Q: What does ωB97X-D3(BJ) give for gaseous RuF5⁻ (quintet, anion of: ruthenium pentafluoride) (remark: a ground state's spin is unsure)?
A: The smallest ruthenium–fluorine internuclear separation (central atom to ligand) is 1.881 Å, the longest center-to-ligand Ru–F distance is 2.002 Å, the smallest angle between two Ru–F bonds at the same Ru atom is 89 ° and the maximum F–Ru–F valence angle is 164 °.

Q: What does ωB97X-D3(BJ) give for gaseous RuF6 (name: ruthenium hexafluoride)?
A: The smallest ruthenium–fluorine internuclear separation (central atom to ligand) is 1.794 Å, the longest center-to-ligand Ru–F distance is 1.826 Å, the smallest angle between two Ru–F bonds at the same Ru atom is 90 ° and the maximum F–Ru–F valence angle is 180 °.